First-principles data

At the DFT (r2SCAN) level, interstitial H at a vacancy Frank partial dislocation in elemental silicon (Fd-3m) (Burgers vector 1/3⟨111⟩, line along ⟨110⟩, fault plane (111), core structure: 5/7 ring, with every atom fourfold, one defect per 15.4 Å of line) shows a distance between hydrogen and its closest atom in the bulk, charge +1 of 1.59 Å and a Lowdin charge of H, bulk defect in charge state +1 of -0.11 e.